DFT results

| compound | symmetry | case | method | result |
|---|---|---|---|---|
| Nb3Ru4In intermetallic | R-3m, No. 166 | +0.75% isotropic strain within the (0001) plane | r²SCAN+D3(BJ)-ATM | volume 15.9 Å³/atom |
| Mn3Fe3PdNi | C2/m | - | MACE-MPA-0 (machine-learned potential) | volume 12.8 Å³/atom |
| rubidium platinum fluoride (Rb2PtF5) | P4/mmm, No. 123 | - | PET-MAD-S 1.6 (machine-learned potential) | shear modulus (Hill average) 13.66 GPa; Young's modulus (Hill average) 35.09 GPa; elastic constant C11 39.26 GPa; elastic constant C12 7.72 GPa; elastic constant C13 10.79 GPa; elastic constant C33 149.4 GPa |
| IrTeBr | P3m1 | - | rev-vdW-DF2 | bulk modulus 35 GPa |